Simulation summary

SiO2(101) (α-cristobalite, 4.9 single silanols/nm²), band of the Si-O stretch of OH bonded to Si (2 modes per cell) at the reacting site before the step O-Ru(C5H5)* + H2O + H2O → O-Ru(OH)* + CpH + H2O (earlier: RuCp2 binds at O-H and loses Cp as CpH), A_cell = 1.6 nm²; PBEsol; average bond length for the stretching mode: 1.640 angstrom
otherwise H-terminated Si(110), band of the Si-H stretch of SiH bonded to three Si (2 modes per cell) beside the reacting site before the step PH3(g) → PH2* + H* (at two bonded surface atoms (bare Ge and bare Ge)), A_cell = 1.3 nm²; rev-vdW-DF2; average bond length for the stretching mode: 1.509 angstrom
β-Si3N4(0001) surface terminated with 6.0 NH2 and 6.0 NH per nm², band of the symmetric N-H stretch of weakly hydrogen-bonded NH2 bonded to Si (7 modes per cell) at the reacting site before the step N-H* + HfI4 → N-HfI3* + HI, A_cell = 1.5 nm²; rev-vdW-DF2; average bond length for the stretching mode: 1.021 angstrom